Relaxed structures from a DFT study of Zr on Y's site in Y2O3 (Ia-3)

They can include metastable forms and reference structures, such as a clean host or a free molecule. Learned potentials proposed many of the starting structures, and made any amorphous part.

A periodic cell (O96Y63Zr, charge -1), relaxed in HSE06:
160
Lattice="0 -10.6089 -10.6089 -10.6089 10.6089 0 10.6089 0 -10.6089" pbc="T T T"
O 6.799 -6.679 -20.165
O 9.577 -9.198 -19.892
O 1.327 -1.033 -19.807
Y 7.609 -5.3 -18.563
Y -2.295 0.005 -18.562
Y 0.001 2.629 -18.25
Y 5.298 -2.646 -18.215
O 9.23 -6.358 -17.418
O 3.928 -4.261 -17.398
O 1.373 1.035 -17.405
O 6.349 -6.789 -17.291
O 1.054 -3.811 -17.288
O -1.041 -1.495 -17.279
O 6.789 -3.922 -16.968
O 3.801 -1.379 -16.967
O -1.485 1.382 -16.97
Y 7.964 -7.606 -15.921
Y 5.313 -5.297 -15.906
Y 2.656 -3.001 -15.909
Y -2.657 -2.305 -15.917
Y -0.002 -0.001 -15.911
Y 2.657 2.301 -15.918
O 3.821 -6.682 -14.87
O -1.492 -3.923 -14.871
O 9.102 -3.902 -14.86
O 1.484 -1.384 -14.87
O -3.806 1.377 -14.875
O 4.251 -3.821 -14.531
O -4.261 -1.493 -14.532
O 6.359 -1.508 -14.511
O 1.044 1.487 -14.537
O -1.04 3.809 -14.538
O 3.931 -9.556 -14.42
O 6.688 -6.359 -14.43
O 1.377 -4.265 -14.416
O -1.383 -1.044 -14.423
O 3.925 1.037 -14.421
Y 5.31 -7.954 -13.61
Y -0.003 -2.655 -13.613
Y -2.304 -5.308 -13.267
Y 3.004 -5.312 -13.255
Y -3.003 -0.004 -13.264
Y 2.297 -0.003 -13.263
Y -2.288 5.292 -13.261
Y 7.705 -0.135 -13.139
Y 0.006 -7.953 -12.905
Y -5.307 -2.658 -12.915
Y 5.292 -2.652 -12.899
Y 0.004 2.646 -12.911
O 1.383 -6.361 -12.096
O -3.922 -4.262 -12.102
O 6.708 -4.251 -12.117
O -6.669 -1.042 -12.105
O 3.885 -1.039 -12.092
O -1.38 1.03 -12.104
O 1.393 4.235 -12.093
O 4.252 -6.809 -11.988
O -1.043 -3.814 -11.993
O 1.031 -1.495 -11.99
O -4.26 1.483 -11.993
O 6.386 1.471 -11.974
O 4.277 3.8 -11.985
O -0.977 6.653 -12.01
O -1.495 -6.67 -11.651
O 3.81 -3.929 -11.65
O -3.813 -1.384 -11.653
O 1.491 1.373 -11.653
O 1.412 -9.283 -11.642
O 6.654 -1.401 -11.587
O -1.482 3.884 -11.648
Zr 10.433 -0.177 -10.786
Y -2.529 7.704 -10.744
Y 2.629 -7.641 -10.609
Y 0 -5.302 -10.612
Y -2.654 -3.004 -10.613
Y -7.952 -2.296 -10.604
Y 2.647 -2.302 -10.607
Y -5.301 -0.003 -10.61
Y -0.002 -0.003 -10.612
Y 5.279 0.01 -10.602
Y -2.653 2.296 -10.612
Y 7.963 2.31 -10.591
Y 2.661 2.997 -10.61
Y -5.282 5.326 -10.604
Y 0.008 5.279 -10.599
O 1.488 -3.928 -9.567
O -1.494 -1.381 -9.579
O -6.795 1.372 -9.575
O -3.811 3.924 -9.572
O 1.507 6.679 -9.555
O 3.801 1.391 -9.544
O -1.437 9.269 -9.513
O 1.036 -6.796 -9.237
O -4.264 -3.807 -9.233
O -6.36 -1.486 -9.227
O 4.236 -1.484 -9.217
O -1.043 1.49 -9.236
O 1.066 3.8 -9.218
O -4.273 6.799 -9.227
O -1.383 -4.261 -9.126
O 1.374 -1.043 -9.119
O -3.927 1.043 -9.122
O 6.68 1.054 -9.103
O -6.694 4.25 -9.126
O 3.932 4.266 -9.118
O -1.363 6.385 -9.138
Y -0.002 -2.654 -8.313
Y -5.307 2.656 -8.308
Y 5.305 2.656 -8.298
Y 0.019 7.963 -8.299
Y 2.302 -5.308 -7.953
Y -7.64 0 -7.981
Y -2.301 0.002 -7.963
Y -2.997 5.338 -7.988
Y 2.312 5.304 -7.953
Y 2.998 -0.001 -7.949
Y 0 2.66 -7.612
Y -5.308 7.949 -7.618
O -3.928 -1.041 -6.8
O 1.392 1.065 -6.809
O -1.375 4.276 -6.809
O -6.696 6.347 -6.788
O -3.927 9.563 -6.793
O 1.038 -3.812 -6.685
O -1.038 -1.483 -6.725
O -6.358 1.483 -6.696
O 4.267 1.491 -6.679
O -4.26 3.822 -6.697
O -1.483 1.392 -6.375
O -9.125 3.914 -6.359
O 3.801 -1.376 -6.333
O 1.492 3.931 -6.343
O -3.816 6.687 -6.349
Y -2.65 -2.289 -5.317
Y -5.282 0.006 -5.283
Y 0.011 0.007 -5.331
Y 5.303 -0.005 -5.306
Y 2.657 2.312 -5.305
Y -2.659 2.992 -5.309
Y -10.602 5.326 -5.283
Y -5.308 5.3 -5.309
Y -0.005 5.303 -5.307
Y -7.987 7.611 -5.271
O -3.809 1.383 -4.275
O -6.786 3.912 -4.262
O 1.472 -1.364 -4.224
O -1.4 -0.978 -3.956
O 1.055 1.506 -3.93
O -1.045 3.817 -3.928
O -6.348 6.792 -3.922
O -3.921 4.26 -3.817
O -9.226 6.335 -3.81
Y -5.27 2.621 -2.998
Y -0.134 -2.529 -2.904
Y -7.617 5.3 -2.66
Y 2.311 0.018 -2.647
O -1.339 1.096 -1.438
O -9.512 9.171 -1.34
O -6.791 6.681 -1.047
Y -5.305 5.302 -0.006
